Calculated properties

Y₂Sc₃N₅ in C2/m, +3% (100) biaxial strain, out-of-plane dimension fixed by DFT-r2SCAN -> theoretical lowest direct bandgap 1.177 eV
ordered In₀.₇₅Ga₀.₂₅AlO₃ in R3 by HSE06@PBE -> theoretical lowest direct bandgap 4.364 eV